First-principles data

Calculations on the reaction Ru(C2H5)Cp(CO)2(g) + 19 O3(g) → Ru(s) + 7 CO2(g) + 2 CO(g) + 19 O2(g) + 5 H2O(g) with CCSD(T) with measured sublimation enthalpies yield a ΔH_298K for the reaction of -69.56 eV.
With ωB97M(2) with measured sublimation enthalpies, we obtain for the reaction Ir(CH2CHCH2)3(g) + 21 N2O(g) → Ir(s) + 9 CO2(g) + 9/2 H2(g) + 21 N2(g) + 3 H2O(g) (remark: the same calculation in ωB97M-V missed its lab check) a ΔH_298K for the reaction of -63.81 eV.
Calculations on the reaction 3 Ir(CH2CHCH2)(CO)3(g) + 5 SiH3N(CH3)2(g) → Ir3Si5(s) + 3 CH3CHCH2(g) + 5 CH3NCH2(g) + 9 CO(g) + 17/2 H2(g) with CCSD(T) with measured sublimation enthalpies and rev-vdW-DF2's formation energy of the solid yield a ΔH_298K for the reaction of 2.86 eV.
Calculations on the reaction Rh(acac)(CO)2(g) + 3 (CH3)2NNH2(g) → Rh(s) + 3 CH3NCH2(g) + 3 HCN(g) + 4 CO(g) + 13/2 H2(g) (acac: acetylacetonate) with ωB97M(2) with measured sublimation enthalpies (remark: the same calculation in ωB97M-V missed its lab check) yield a ΔH_298K for the reaction of 6.70 eV.